First-principles data

| formula | space group | system | functional | surface energy γ [J/m²] |
|---|---|---|---|---|
| BaTa$_{2}$O$_{6}$ | P4/mmm, no. 123 | (201) slab | r²SCAN | 1.0 |
| AgCu$_{2}$NbTe$_{4}$ | P$\bar{4}$2m, no. 111 | (100) slab | r²SCAN | 0.4 |
| HfTi5N5 | C2/m | (201) surface | r²SCAN | 2.1 |
| (SF$_{6}$)(F$_{2}$) | C2/c, no. 15 | (001) slab | r²SCAN+rVV10 | 0.1 |
| Bi$_{2}$MgTe$_{4}$ | C2/m, no. 12 | (10$\bar{1}$) slab | r²SCAN+rVV10 | 0.4 |
| Na$_{2}$TaNbTe$_{4}$ | Pmmn, no. 59 | (111) slab | r²SCAN+rVV10 | 0.7 |
| Ruddlesden-Popper Sr$_{3}$Hf$_{2}$O$_{7}$ | Cmc2$_{1}$, no. 36 | (100) slab | r²SCAN | 0.8 |
| Zr2GeAsS4 | P-3m1 | (0001) surface | r²SCAN | 0.0 |
| Sc2WRe3 | P63/mmc | (10-13) surface | r²SCAN | 2.8 |
| Y$_{2}$OsIr$_{3}$ | R$\bar{3}$m, no. 166 | (20$\bar{2}$5) slab | r²SCAN | 2.2 |
| Ca$_{24}$PtSn$_{3}$O$_{32}$ | Pm$\bar{3}$m, no. 221 | (210) slab | r²SCAN | 1.3 |
| CsBiTe$_{2}$ | P$\bar{3}$m1, no. 164 | (01$\bar{1}$1) slab | r²SCAN+rVV10 | 0.3 |